Relaxed structures from a DFT study of NO adsorbed on Ru(0001) precovered with 1.9 (MeCp) per nm²

They can include metastable forms and reference structures, such as a clean host or a free molecule. Learned potentials proposed many of the starting structures, and made any amorphous part.

A slab (C18H21NORu100), relaxed in rev-vdW-DF2 with the first 50 atoms held:
141
Lattice="13.5531 0 0 -6.7765 11.7373 0 0 0 22.5" pbc="T T F"
Ru 0 1.565 6
Ru 2.711 1.565 6
Ru 5.421 1.565 6
Ru 8.132 1.565 6
Ru 10.842 1.565 6
Ru -1.355 3.912 6
Ru 1.355 3.912 6
Ru 4.066 3.912 6
Ru 6.777 3.912 6
Ru 9.487 3.912 6
Ru -2.711 6.26 6
Ru 0 6.26 6
Ru 2.711 6.26 6
Ru 5.421 6.26 6
Ru 8.132 6.26 6
Ru -4.066 8.607 6
Ru -1.355 8.607 6
Ru 1.355 8.607 6
Ru 4.066 8.607 6
Ru 6.776 8.607 6
Ru -5.421 10.955 6
Ru -2.711 10.955 6
Ru 0 10.955 6
Ru 2.711 10.955 6
Ru 5.421 10.955 6
Ru 1.355 0.782 8.138
Ru 4.066 0.782 8.138
Ru 6.777 0.782 8.138
Ru 9.487 0.782 8.138
Ru 12.198 0.782 8.138
Ru 0 3.13 8.138
Ru 2.711 3.13 8.138
Ru 5.421 3.13 8.138
Ru 8.132 3.13 8.138
Ru 10.843 3.13 8.138
Ru -1.355 5.477 8.138
Ru 1.355 5.477 8.138
Ru 4.066 5.477 8.138
Ru 6.777 5.477 8.138
Ru 9.487 5.477 8.138
Ru -2.711 7.825 8.138
Ru 0 7.825 8.138
Ru 2.711 7.825 8.138
Ru 5.421 7.825 8.138
Ru 8.132 7.825 8.138
Ru -4.066 10.172 8.138
Ru -1.355 10.172 8.138
Ru 1.355 10.172 8.138
Ru 4.066 10.172 8.138
Ru 6.777 10.172 8.138
Ru -0.003 1.564 10.254
Ru 2.715 1.569 10.263
Ru 5.425 1.555 10.258
Ru 8.13 1.563 10.276
Ru 10.844 1.559 10.263
Ru -1.347 3.904 10.295
Ru 1.365 3.912 10.276
Ru 4.075 3.909 10.283
Ru 6.774 3.907 10.257
Ru 9.48 3.909 10.285
Ru -2.71 6.256 10.272
Ru -0.001 6.262 10.267
Ru 2.713 6.263 10.273
Ru 5.426 6.268 10.282
Ru 8.133 6.271 10.264
Ru -4.069 8.602 10.283
Ru -1.356 8.606 10.254
Ru 1.356 8.608 10.267
Ru 4.075 8.607 10.288
Ru 6.78 8.606 10.275
Ru 5.424 10.949 10.262
Ru -5.434 10.956 10.295
Ru -2.698 10.956 10.266
Ru 0.005 10.953 10.273
Ru 2.71 10.959 10.279
Ru 4.069 0.771 12.316
Ru 6.776 0.76 12.331
Ru 9.492 0.753 12.328
Ru 2.734 3.146 12.336
Ru 10.827 3.136 12.319
Ru -1.382 5.452 12.327
Ru 1.38 5.484 12.324
Ru 4.024 5.508 12.324
Ru 9.499 5.498 12.32
Ru 2.757 7.817 12.331
Ru -4.037 10.197 12.306
Ru 1.396 10.198 12.34
Ru 4 10.189 12.332
Ru 1.374 0.77 12.361
Ru 12.192 0.77 12.436
Ru -0.007 3.14 12.382
Ru 5.402 3.124 12.386
Ru 8.148 3.127 12.368
Ru 6.781 5.438 12.408
Ru -2.719 7.817 12.43
Ru 0.024 7.806 12.353
Ru 5.379 7.811 12.419
Ru 8.172 7.805 12.405
Ru -1.372 10.184 12.386
Ru 6.761 10.176 12.398
N 6.796 8.587 13.659
C 1.054 2.24 14.423
C 6.665 2.694 14.438
C -0.285 9.251 14.426
C 13.2 0.368 14.515
C 1.069 0.778 14.49
C 12.369 1.539 14.54
C -0.309 2.732 14.498
C 7.934 3.423 14.499
C 5.554 3.621 14.5
C 7.561 4.855 14.511
C 6.134 4.979 14.533
C -1.67 7.37 14.494
C -0.253 7.79 14.483
C -2.522 8.528 14.546
C -1.653 9.726 14.503
H 1.916 2.84 14.743
H 0.573 9.855 14.743
H 6.592 1.65 14.767
H 8.23 5.626 14.901
H 5.611 5.843 14.946
H -1.972 6.389 14.871
O 6.858 8.563 14.905
H 6.117 11.144 14.933
H 11.383 1.553 14.998
H 4.613 3.378 14.996
H -0.566 3.658 15.017
H 0.825 5.992 15.04
H -3.509 8.529 15.012
H -1.915 10.649 15.022
H 3.102 0.443 15.134
H -4.687 10.706 15.096
H 9.222 1.848 15.22
H 9.994 3.458 15.158
H 1.781 7.484 15.157
C 2.091 0.048 15.324
C 0.776 7.062 15.311
C 9.054 2.925 15.377
H 1.869 0.162 16.402
H 8.811 3.085 16.445
H 0.53 7.132 16.388

A slab (C18H21NORu100), relaxed in rev-vdW-DF2 with the first 50 atoms held:
141
Lattice="13.5531 0 0 -6.7765 11.7373 0 0 0 22.5" pbc="T T F"
Ru 0 1.565 6
Ru 2.711 1.565 6
Ru 5.421 1.565 6
Ru 8.132 1.565 6
Ru 10.842 1.565 6
Ru -1.355 3.912 6
Ru 1.355 3.912 6
Ru 4.066 3.912 6
Ru 6.777 3.912 6
Ru 9.487 3.912 6
Ru -2.711 6.26 6
Ru 0 6.26 6
Ru 2.711 6.26 6
Ru 5.421 6.26 6
Ru 8.132 6.26 6
Ru -4.066 8.607 6
Ru -1.355 8.607 6
Ru 1.355 8.607 6
Ru 4.066 8.607 6
Ru 6.776 8.607 6
Ru -5.421 10.955 6
Ru -2.711 10.955 6
Ru 0 10.955 6
Ru 2.711 10.955 6
Ru 5.421 10.955 6
Ru 1.355 0.782 8.138
Ru 4.066 0.782 8.138
Ru 6.777 0.782 8.138
Ru 9.487 0.782 8.138
Ru 12.198 0.782 8.138
Ru 0 3.13 8.138
Ru 2.711 3.13 8.138
Ru 5.421 3.13 8.138
Ru 8.132 3.13 8.138
Ru 10.843 3.13 8.138
Ru -1.355 5.477 8.138
Ru 1.355 5.477 8.138
Ru 4.066 5.477 8.138
Ru 6.777 5.477 8.138
Ru 9.487 5.477 8.138
Ru -2.711 7.825 8.138
Ru 0 7.825 8.138
Ru 2.711 7.825 8.138
Ru 5.421 7.825 8.138
Ru 8.132 7.825 8.138
Ru -4.066 10.172 8.138
Ru -1.355 10.172 8.138
Ru 1.355 10.172 8.138
Ru 4.066 10.172 8.138
Ru 6.777 10.172 8.138
Ru 10.848 1.563 10.235
Ru 0.005 1.566 10.273
Ru 2.717 1.565 10.265
Ru 5.415 1.57 10.259
Ru 8.135 1.572 10.265
Ru -1.361 3.914 10.283
Ru 1.363 3.91 10.259
Ru 4.063 3.907 10.267
Ru 6.776 3.911 10.278
Ru 9.478 3.911 10.274
Ru -2.719 6.267 10.287
Ru -0.01 6.266 10.265
Ru 2.706 6.262 10.289
Ru 5.419 6.273 10.3
Ru 8.131 6.263 10.262
Ru -4.069 8.612 10.261
Ru -1.366 8.611 10.257
Ru 1.359 8.606 10.289
Ru 4.078 8.614 10.25
Ru 6.771 8.6 10.279
Ru -2.71 10.948 10.273
Ru 2.721 10.95 10.297
Ru 5.415 10.947 10.274
Ru -5.41 10.958 10.288
Ru 0.004 10.961 10.27
Ru 1.366 0.747 12.325
Ru 12.213 0.73 12.323
Ru 4.083 0.792 12.319
Ru 6.75 0.818 12.314
Ru 0.008 3.107 12.338
Ru 5.414 3.122 12.321
Ru 4.092 5.436 12.313
Ru -1.384 5.483 12.311
Ru 6.762 5.498 12.331
Ru 9.467 5.504 12.322
Ru 8.106 7.814 12.336
Ru -4.107 10.168 12.329
Ru 1.33 10.202 12.327
Ru 6.82 10.2 12.331
Ru 9.496 0.772 12.371
Ru 10.822 3.135 12.364
Ru 1.365 5.456 12.372
Ru -2.718 7.831 12.443
Ru -0.022 7.818 12.35
Ru 2.664 7.789 12.385
Ru 5.497 7.778 12.431
Ru -1.355 10.207 12.369
Ru 4.071 10.221 12.411
Ru 2.728 3.119 12.45
Ru 8.108 3.152 12.456
N 4.069 8.6 13.576
C 10.456 1.72 14.418
C 0.371 4.577 14.422
C -0.276 9.341 14.405
C 9.133 1.122 14.478
C 8.172 2.243 14.539
C 1.788 2.713 14.527
C 0.374 3.119 14.456
C 10.339 3.171 14.476
C 1.732 5.064 14.496
C -1.904 7.652 14.541
C -0.445 7.897 14.466
O 3.314 8.195 14.544
C -2.572 8.925 14.525
C -1.566 10.007 14.51
C 8.892 3.487 14.572
C 2.624 3.882 14.589
H 11.354 1.176 14.728
H -0.499 5.168 14.724
H 0.663 9.826 14.709
H 2.094 1.743 14.926
H -3.576 9.084 14.924
H 4.085 0.043 15.045
H 8.958 0.174 14.992
H 7.175 2.138 14.973
H -0.399 2.554 14.98
H 11.071 3.775 15.021
H 8.901 5.632 14.953
H 2.016 6.013 14.958
H -2.332 6.768 15.015
H 0.278 7.28 15.002
H 4.521 4.821 15.075
H 5.85 0.222 15.178
H 4.518 3.046 15.228
H 7.333 4.848 15.222
C 8.42 4.706 15.318
C -1.761 11.257 15.328
C 3.91 3.952 15.371
H 3.682 4.055 16.45
H 8.668 4.602 16.392
H -1.819 11.011 16.405

A slab (C18H21NORu100), relaxed in rev-vdW-DF2 with the first 50 atoms held:
141
Lattice="13.5531 0 0 -6.7765 11.7373 0 0 0 22.5" pbc="T T F"
Ru 0 1.565 6
Ru 2.711 1.565 6
Ru 5.421 1.565 6
Ru 8.132 1.565 6
Ru 10.842 1.565 6
Ru -1.355 3.912 6
Ru 1.355 3.912 6
Ru 4.066 3.912 6
Ru 6.777 3.912 6
Ru 9.487 3.912 6
Ru -2.711 6.26 6
Ru 0 6.26 6
Ru 2.711 6.26 6
Ru 5.421 6.26 6
Ru 8.132 6.26 6
Ru -4.066 8.607 6
Ru -1.355 8.607 6
Ru 1.355 8.607 6
Ru 4.066 8.607 6
Ru 6.776 8.607 6
Ru -5.421 10.955 6
Ru -2.711 10.955 6
Ru 0 10.955 6
Ru 2.711 10.955 6
Ru 5.421 10.955 6
Ru 1.355 0.782 8.138
Ru 4.066 0.782 8.138
Ru 6.777 0.782 8.138
Ru 9.487 0.782 8.138
Ru 12.198 0.782 8.138
Ru 0 3.13 8.138
Ru 2.711 3.13 8.138
Ru 5.421 3.13 8.138
Ru 8.132 3.13 8.138
Ru 10.843 3.13 8.138
Ru -1.355 5.477 8.138
Ru 1.355 5.477 8.138
Ru 4.066 5.477 8.138
Ru 6.777 5.477 8.138
Ru 9.487 5.477 8.138
Ru -2.711 7.825 8.138
Ru 0 7.825 8.138
Ru 2.711 7.825 8.138
Ru 5.421 7.825 8.138
Ru 8.132 7.825 8.138
Ru -4.066 10.172 8.138
Ru -1.355 10.172 8.138
Ru 1.355 10.172 8.138
Ru 4.066 10.172 8.138
Ru 6.777 10.172 8.138
Ru 10.838 1.564 10.237
Ru 0.006 1.562 10.282
Ru 2.709 1.561 10.268
Ru 5.426 1.574 10.257
Ru 8.134 1.571 10.269
Ru -1.36 3.92 10.277
Ru 1.365 3.91 10.257
Ru 4.064 3.906 10.268
Ru 6.776 3.913 10.281
Ru 9.475 3.91 10.266
Ru -2.717 6.268 10.285
Ru -0.004 6.27 10.274
Ru 2.707 6.254 10.271
Ru 5.419 6.26 10.28
Ru 8.124 6.258 10.26
Ru -4.07 8.618 10.258
Ru -1.359 8.609 10.255
Ru 1.356 8.611 10.266
Ru 4.071 8.608 10.278
Ru 6.778 8.614 10.28
Ru -2.714 10.94 10.282
Ru 5.424 10.95 10.282
Ru -5.417 10.953 10.287
Ru 0.004 10.956 10.272
Ru 2.709 10.951 10.286
Ru 4.125 0.82 12.313
Ru 6.748 0.81 12.315
Ru 12.155 0.778 12.313
Ru 5.406 3.119 12.323
Ru 10.821 3.128 12.348
Ru -1.392 5.477 12.314
Ru 4.098 5.491 12.318
Ru 6.754 5.5 12.329
Ru 9.471 5.505 12.319
Ru 2.736 7.83 12.326
Ru 5.424 7.833 12.342
Ru 8.11 7.761 12.323
Ru 4.08 10.128 12.339
Ru 1.383 10.161 12.333
Ru 1.361 0.79 12.39
Ru 9.485 0.754 12.396
Ru 0 3.114 12.351
Ru 8.104 3.144 12.445
Ru 1.39 5.471 12.36
Ru -2.722 7.83 12.436
Ru -0.003 7.815 12.366
Ru -4.072 10.148 12.402
Ru 6.721 10.148 12.429
Ru -1.359 10.199 12.376
Ru 2.721 3.11 12.457
N -5.433 10.953 13.671
C 10.319 1.495 14.441
C 0.276 4.433 14.414
C -0.331 9.325 14.428
C 8.944 1.054 14.496
C 8.102 2.271 14.539
C 0.388 2.988 14.479
C 10.36 2.964 14.458
C 1.607 5.023 14.476
C -1.955 7.633 14.53
C -0.496 7.879 14.47
C -2.63 8.905 14.529
C -1.621 9.987 14.521
C 1.828 2.678 14.553
C 8.954 3.426 14.557
C 2.574 3.905 14.588
H -0.631 4.973 14.705
H 0.6 9.814 14.741
H 11.153 0.875 14.786
H 9.143 5.58 14.848
O -5.413 10.999 14.915
H 4.016 0.02 15.038
H 8.645 0.121 14.975
H 2.193 1.744 14.984
H 7.104 2.277 14.982
H -0.355 2.351 14.962
H 11.132 3.481 15.039
H 4.421 4.966 15.023
H 1.803 5.961 15.003
H -2.378 6.745 15.002
H 0.209 7.257 15.025
H -3.624 9.058 14.956
H 5.785 0.211 15.177
H 4.515 3.201 15.24
H 7.537 4.927 15.22
C 8.613 4.705 15.271
C -1.826 11.245 15.325
C 3.858 4.077 15.355
H 8.909 4.625 16.335
H 3.631 4.205 16.431
H -1.895 11.007 16.403

A slab (C18H21NORu100), relaxed in rev-vdW-DF2 with the first 50 atoms held:
141
Lattice="13.5531 0 0 -6.7765 11.7373 0 0 0 22.5" pbc="T T F"
Ru 0 1.565 6
Ru 2.711 1.565 6
Ru 5.421 1.565 6
Ru 8.132 1.565 6
Ru 10.842 1.565 6
Ru -1.355 3.912 6
Ru 1.355 3.912 6
Ru 4.066 3.912 6
Ru 6.777 3.912 6
Ru 9.487 3.912 6
Ru -2.711 6.26 6
Ru 0 6.26 6
Ru 2.711 6.26 6
Ru 5.421 6.26 6
Ru 8.132 6.26 6
Ru -4.066 8.607 6
Ru -1.355 8.607 6
Ru 1.355 8.607 6
Ru 4.066 8.607 6
Ru 6.776 8.607 6
Ru -5.421 10.955 6
Ru -2.711 10.955 6
Ru 0 10.955 6
Ru 2.711 10.955 6
Ru 5.421 10.955 6
Ru 1.355 0.782 8.138
Ru 4.066 0.782 8.138
Ru 6.777 0.782 8.138
Ru 9.487 0.782 8.138
Ru 12.198 0.782 8.138
Ru 0 3.13 8.138
Ru 2.711 3.13 8.138
Ru 5.421 3.13 8.138
Ru 8.132 3.13 8.138
Ru 10.843 3.13 8.138
Ru -1.355 5.477 8.138
Ru 1.355 5.477 8.138
Ru 4.066 5.477 8.138
Ru 6.777 5.477 8.138
Ru 9.487 5.477 8.138
Ru -2.711 7.825 8.138
Ru 0 7.825 8.138
Ru 2.711 7.825 8.138
Ru 5.421 7.825 8.138
Ru 8.132 7.825 8.138
Ru -4.066 10.172 8.138
Ru -1.355 10.172 8.138
Ru 1.355 10.172 8.138
Ru 4.066 10.172 8.138
Ru 6.777 10.172 8.138
Ru 10.845 1.566 10.238
Ru 0.006 1.567 10.269
Ru 2.716 1.566 10.268
Ru 5.42 1.569 10.26
Ru 8.133 1.57 10.265
Ru -1.361 3.916 10.284
Ru 1.366 3.912 10.262
Ru 4.061 3.905 10.268
Ru 6.775 3.907 10.275
Ru 9.481 3.908 10.27
Ru -2.718 6.265 10.28
Ru -0.004 6.273 10.276
Ru 2.706 6.255 10.263
Ru 5.421 6.27 10.296
Ru 8.126 6.273 10.272
Ru -4.08 8.613 10.266
Ru -1.356 8.61 10.258
Ru 1.353 8.609 10.263
Ru 4.079 8.609 10.293
Ru 6.778 8.605 10.251
Ru -5.426 10.945 10.308
Ru -2.705 10.949 10.272
Ru 5.423 10.94 10.283
Ru 0.004 10.962 10.271
Ru 2.707 10.956 10.282
Ru 1.363 0.743 12.327
Ru 12.221 0.741 12.321
Ru 4.078 0.788 12.322
Ru 6.748 0.819 12.315
Ru 0.005 3.112 12.336
Ru 5.41 3.129 12.322
Ru 6.754 5.439 12.322
Ru -1.385 5.486 12.312
Ru 4.097 5.502 12.318
Ru 9.469 5.508 12.318
Ru 2.744 7.829 12.328
Ru -4.054 10.204 12.324
Ru 1.386 10.158 12.332
Ru 4.02 10.169 12.334
Ru 9.488 0.771 12.37
Ru 2.724 3.121 12.45
Ru 10.82 3.132 12.363
Ru 1.385 5.471 12.374
Ru -2.72 7.825 12.433
Ru -0.004 7.823 12.367
Ru 5.369 7.799 12.432
Ru 8.169 7.785 12.41
Ru -1.354 10.203 12.378
Ru 6.765 10.232 12.429
Ru 8.106 3.158 12.458
N 6.798 8.602 13.643
C 10.426 1.691 14.415
C 0.343 4.547 14.415
C -0.351 9.344 14.431
C 9.092 1.118 14.475
C 8.15 2.255 14.54
C 1.774 2.697 14.53
C 0.359 3.091 14.458
C 10.332 3.146 14.473
C 1.702 5.046 14.499
C -1.954 7.63 14.533
C -0.497 7.895 14.473
C -2.644 8.892 14.517
C -1.651 9.988 14.516
C 8.892 3.485 14.574
C 2.601 3.87 14.595
H 11.314 1.133 14.732
H -0.532 5.133 14.714
H 0.57 9.846 14.753
H 2.087 1.727 14.924
H 8.924 5.636 14.937
O 6.862 8.582 14.883
H -3.653 9.027 14.92
H 3.97 0.008 15.038
H 8.898 0.171 14.983
H 7.152 2.165 14.973
H -0.416 2.516 14.968
H 11.073 3.735 15.023
H 1.961 5.983 14.996
H -2.373 6.737 14.999
H 0.219 7.285 15.029
H 4.496 4.813 15.081
H 5.73 0.211 15.199
H 4.495 3.039 15.236
H 7.351 4.872 15.218
C 8.437 4.717 15.311
C -1.873 11.235 15.333
C 3.886 3.944 15.379
H 8.687 4.621 16.385
H -1.947 10.984 16.408
H 3.657 4.045 16.457
